First-principles data

Ta substituting for Al at the Σ5 (210)[001] symmetric tilt grain boundary in L12 Al₃Sc, solute coverage of 0.89 nm⁻²
functional: PBEsol
remark: not checked against measurements
segregation energy from the same sort of site in bulk Al₃Sc (negative if bound) at the most stable site: -0.68 eV